First-principles data

A surface O atom (bonded to Si, and to Mo of the adsorbate; level with the adsorbate-free surface's top heavy atom; one of 2 alike) beside the adsorbed product of the step O-H* + O-MoO2Cl* → (O)2MoO2* + HCl (earlier: MoO2Cl2 binds at O-H and loses Cl as HCl) on Si(100)(2×1) with 0.5 ML OH and 0.5 ML H paired on each dimer, with OH confined to one side of the row (coverage 0.85 per nm²) was studied in r2SCAN+rVV10 (remark: the product may have lower forms), where its bond length O-Si equals 1.68 Å and its bond length O-Mo (to the adsorbate) equals 1.88 Å.

A surface O atom (bonded to Si, and to Ta of the adsorbate; 0.5 Å below the adsorbate-free surface's top heavy atom) beside reacted Ta(NMe2)5 (split into C8H24N4Ta (on O) and C2H6N (on Si)) on dehydrated amorphous SiO2 surface exposing strained silicon atoms and bearing 1.4 free OH groups per square nanometer (coverage 0.69 per nm²) was studied in r2SCAN+rVV10 (remark: one small patch, and a learned potential made the glass; the surface is metastable, as it has a lower form; other products may be lower), where its bond length O-Si equals 1.59 Å and its bond length O-Ta (to the adsorbate) equals 2.04 Å.

Within r2SCAN+rVV10, an O atom (bonded to Si and Ti of the surface; one of 2 alike) of reacted O3 (split into 3 × O (on Si and Ti)) on clean C54-TiSi2(001) (coverage 0.64 per nm²) (remark: the thin slab distorts; the surface is metastable, as it has a lower form; other products may be lower) is found to have a bond length O-Si (to the surface) of 1.61 Å, a bond length O-Ti (to the surface) of 1.91 Å and a height above the adsorbate-free surface's top heavy atom of 1.0 Å.